Rh5Pd3Mo (Imm2) by revTPSS => near-Fermi-level density of states (DOS, window half-width ≈ 0.4 eV) 1.006 states/eV per atom
ZrCaTeO6 (P312), H_O, site fraction 1/18 by PBEsol => total spin magnetic moment of the cell 0.961 μ_B, highest spin moment of any atom 0.130 μ_B